Crystal  Space group  System  Method  Remark  Isotropic ²⁷Al HFCC [MHz]  ²⁷Al anisotropic hyperfine constant b (A∥ = a + 2b) [MHz]
α-Al2O3  R-3c  Mg on Al's site next to a vacancy of Al, charge -1, spin 1/2, about C1 symmetry, nucleus: Al with 6 O at 1.82 to 1.99 Å, 1.92 Å from the atom with the most spin  hybrid DFT (HSE06)  the ground state is unsure; the isotropic part lacks core polarization  -23.7  1.15
wurtzite AlN  P63mc  Ge on Al's site, charge 0, spin 1/2, about Cs symmetry, nucleus: Al with 4 N at 1.89 to 1.91 Å, 2.94 Å from the atom with the most spin, mean of 2 alike  hybrid DFT (HSE06)  this charge is never the stable one; the isotropic part lacks core polarization  -10.2  1.43